Simulation summary

| formula | symmetry | system | functional | result |
|---|---|---|---|---|
| TiVNi | I4mm | - | DFT-LDA | density of states N(E) averaged over approximately EF ± 0.2 eV 1.121 states/eV per atom; Fermi velocity averaged over the Fermi surface 2.287 10⁵ m/s |
| Ti3Zn2Ga | P4/mmm | -1.5% biaxial strain in the (001) plane | DFT (PBEsol) | density of states N(E) averaged over approximately EF ± 0.2 eV 0.951 states/eV per atom; strain energy 3.024 meV atom⁻¹; mean in-plane stress σ∥ (positive = tensile) -2.200 GPa |
| Sr2RhGaN | P4/mmm | - | optPBE-vdW | density of states N(E) averaged over approximately EF ± 0.2 eV 0.625 states/eV per atom |
| L12 NiPt3 | Pm-3m | - | r2SCAN+SOC | density of states N(E) averaged over approximately EF ± 0.2 eV 1.339 states/eV per atom; maximum local spin moment 0.971 μB; magnitude of the largest atomic orbital magnetic moment 0.078 μB |
| RhCuAg4 | Pmmm | - | PBEsol+SOC | density of states N(E) averaged over approximately EF ± 0.2 eV 0.605 states/eV per atom; maximum local spin moment 0.371 μB; magnitude of the largest atomic orbital magnetic moment 0.098 μB |
| MgZrCo | Cmcm | at 6 GPa | r2SCAN meta-GGA | density of states N(E) averaged over approximately EF ± 0.2 eV 0.631 states/eV per atom |
| Zr4C2AsSe | P-6m2 | - | AM05 | density of states N(E) averaged over approximately EF ± 0.2 eV 0.388 states/eV per atom |
| V2Al | Cmcm | +3% biaxial strain in the (010) plane, other dimensions held | r2SCAN meta-GGA | density of states N(E) averaged over approximately EF ± 0.2 eV 0.891 states/eV per atom; strain energy 26.79 meV atom⁻¹; mean in-plane stress σ∥ (positive = tensile) 9.591 GPa |